DFT-r2SCAN predicts that a tetragonal AgSc3Mg4(110) slab (#123) (12.3-Å-thick slab) has a specific surface energy of 1.1 J/m2.
PET-OMat-S (machine-learned potential) gives a tetragonal Al4Ni5Sc(110) slab (#123) (8.2-Å-thick slab) a specific surface energy of 1.4 J/m2.
DFT-r2SCAN predicts that a tetragonal Ga2Ir3Fe(101) slab (#123) (11.4-Å-thick slab) (remark: doubtful: it includes the strain energy of another functional's geometry) has a specific surface energy of 2.3 J/m2.
EAM (force field) predicts that a rhombohedral Cu2NiCo(11-20) slab (#166) (4.9-Å-thick slab) has a specific surface energy of 1.9 J/m2.